{"compound": "bilayer of GaSe-type In2SSe (S-In-In-Se from the bottom) sliding from AbbA BaaB to AbbA CbbC stacking", "system": "sites lettered from the bottom, anions in capitals", "method": "r²SCAN+rVV10", "remark": "not checked against measurements", "magnitude of the electrostatic potential step across a lone GaSe-type In2SSe layer on this lattice [V]": 0.173, "change in the electrostatic potential step (vacuum above minus below) [mV]": 18.4, "switchable 2D polarization (half the magnitude of the change in the vertical dipole per area) [pC/m]": 0.082, "interlayer binding energy (in AbbA BaaB stacking) [meV/Å²]": 14.92, "sliding barrier (out of AbbA BaaB stacking) [meV per unit cell]": 19.45, "sliding barrier per area (out of AbbA BaaB stacking) [meV/Å²]": 1.455}